amorphous SiO2 with 4.1 OH/nm², reaction pyrrole → NC4H4* + H* (by N-H scission, opening one of the surface's Si-O bonds), lateral cell area: 1.45 nm²
functional: ωB97M-V//r²SCAN+rVV10
remark: r2SCAN+rVV10 missed its lab check on barriers; one patch of a glass that a learned potential made; the slab has a lower form
transition-state level, with the zero of energy at the separated reactants: 1.41 eV